## low-density a-InGaZnO4 model with ρ = 4.75 g·cm⁻³, O atom (bonded to 2 In and 1 Zn at 1.99 to 2.09 Å), defect-free, quenched sample 7
r²SCAN with semicore states results
remark: such values missed their lab check; a learned potential made the glass
NQCC C_Q for ¹⁷O: 4.72 MHz